DFT results

Crystal; Space group; Theory; Remark; Ni2GeSi–Pd2GeSi mixing energy (Pmc21 endmembers as reference) [meV/atom]
NiPdGeSi; Pm; r2SCAN; doubtful: it includes the strain energy of another functional's geometry; 47.56